First-principles data

When monoclinic Mo8O23 (P2/c) is calculated with r2SCAN+U, the C11 is 235 GPa, the C12 is 59.7 GPa, the C13 is 108 GPa, the C22 is 99.1 GPa, the C23 is 50.8 GPa and the C33 is 183 GPa.

When Ag3(PO4)2 (P1) is calculated with DFT-r2SCAN, the C44 is 11.1 GPa, the C55 is 14.1 GPa, the C66 is 15.7 GPa, the C14 is -6.3 GPa, the C15 is 5.2 GPa and the C16 is -3.4 GPa.

We ran DFT-r2SCAN on Mg13Ir3 (R-3c) and found that its C11 is 106 GPa, its C12 is 44.1 GPa, its C13 is 47.4 GPa, its C33 is 98.5 GPa, its C44 is 28.0 GPa and its C14 is 1.5 GPa.

When SrRh(PO4)2 (C2/m) is calculated with DFT-r2SCAN, the C44 is 43.8 GPa, the C55 is 43.6 GPa, the C66 is 39.4 GPa, the C15 is -19.2 GPa, the C25 is -19.1 GPa and the C35 is -14.8 GPa.

When ThV2Al20 (Fd-3m) is calculated with DFT-r2SCAN, the C11 is 188 GPa, the C12 is 60.9 GPa and the C44 is 77.9 GPa.

We ran r2SCAN+rVV10 on Sr5Au2N2 (C2/m) and found that its C44 is 12.4 GPa, its C55 is 18.9 GPa, its C66 is 23.1 GPa, its C15 is -0.2 GPa, its C25 is 1.0 GPa and its C35 is -2.1 GPa.

When Y4SiTe2Se (P2/m) is calculated with r2SCAN+rVV10, the C46 is 21.5 GPa.

We ran r2SCAN+rVV10 on CuC2O2N2H10Cl2 (P-1) and found that its C11 is 43.3 GPa, its C12 is 11.6 GPa, its C13 is 8.4 GPa, its C22 is 37.3 GPa, its C23 is 19.1 GPa and its C33 is 43.0 GPa.

We ran DFT-r2SCAN on IrPtAl2 (Cmmm) and found that its C11 is 454 GPa, its C12 is 165 GPa, its C13 is 93.6 GPa, its C22 is 301 GPa, its C23 is 198 GPa and its C33 is 391 GPa.

When Ba2MgAl (Imm2) is calculated with DFT-r2SCAN, the C11 is 28.6 GPa, the C12 is 12.6 GPa, the C13 is 16.8 GPa, the C22 is 43.7 GPa, the C23 is 10.9 GPa and the C33 is 28.2 GPa.

When Sb2O3 (Pccn) is calculated with DFT-r2SCAN, the C44 is 27.2 GPa, the C55 is 17.4 GPa and the C66 is 21.1 GPa.

When Rh2Pt3 (I4/mmm) is calculated with DFT-r2SCAN, the C11 is 413 GPa, the C12 is 175 GPa, the C13 is 207 GPa, the C33 is 353 GPa, the C44 is 121 GPa and the C66 is 88.5 GPa.

When Mg2Pt9Cu (P4/mmm) is calculated with DFT-r2SCAN, the C11 is 291 GPa, the C12 is 180 GPa, the C13 is 179 GPa, the C33 is 292 GPa, the C44 is 101 GPa and the C66 is 102 GPa.

We ran r2SCAN+rVV10 on C12H12N4O4Zn (P-1) and found that its C44 is 7.6 GPa, its C55 is 4.5 GPa, its C66 is 6.7 GPa, its C14 is -1.0 GPa, its C15 is -0.3 GPa and its C16 is 1.7 GPa.

We ran DFT-r2SCAN on Ba5Pt2In (I4/mcm) and found that its C11 is 38.1 GPa, its C12 is 26.6 GPa, its C13 is 18.0 GPa, its C33 is 39.4 GPa, its C44 is 12.9 GPa and its C66 is 10.5 GPa.

We ran DFT-r2SCAN on Ag4MnGe2S7 (Cc) and found that its C46 is 0.5 GPa.

When Li4SeO5 (C2/c) is calculated with DFT-r2SCAN, the C44 is 32.7 GPa, the C55 is 54.2 GPa, the C66 is 70.4 GPa, the C15 is 16.7 GPa, the C25 is 3.1 GPa and the C35 is -20.4 GPa.

We ran DFT-r2SCAN on Zn2Ge3O8 (C2/m) and found that its C11 is 246 GPa, its C12 is 74.2 GPa, its C13 is 114 GPa, its C22 is 381 GPa, its C23 is 125 GPa and its C33 is 329 GPa.

When RbInBr3 (P-3) is calculated with r2SCAN+rVV10, the C11 is 24.8 GPa, the C12 is 10.9 GPa, the C13 is 9.4 GPa, the C33 is 27.6 GPa, the C44 is 6.7 GPa and the C14 is 2.9 GPa.

When Pd6BiTe (P4/mmm) is calculated with DFT-r2SCAN, the C11 is 166 GPa, the C12 is 133 GPa, the C13 is 124 GPa, the C33 is 168 GPa, the C44 is 18.0 GPa and the C66 is 33.1 GPa.

We ran r2SCAN+rVV10 on Mg3In2Se6 (R3) and found that its C11 is 53.7 GPa, its C12 is 26.6 GPa, its C13 is 21.3 GPa, its C33 is 67.8 GPa, its C44 is 14.5 GPa and its C14 is -0.1 GPa.

When Cd2CP2O6Cl2·5H2O (P-1) is calculated with r2SCAN+rVV10, the C24 is 4.9 GPa, the C25 is 0.1 GPa, the C26 is 13.1 GPa, the C34 is -0.3 GPa, the C35 is -0.6 GPa and the C36 is -0.4 GPa.

We ran r2SCAN+rVV10 on C24H28N2 (P-1) and found that its C44 is 5.8 GPa, its C55 is 5.4 GPa, its C66 is 9.5 GPa, its C14 is 0.4 GPa, its C15 is -0.8 GPa and its C16 is -2.1 GPa.

We ran DFT-r2SCAN on SrMg6In6 (Immm) and found that its C11 is 67.5 GPa, its C12 is 21.8 GPa, its C13 is 29.8 GPa, its C22 is 104 GPa, its C23 is 21.9 GPa and its C33 is 66.8 GPa.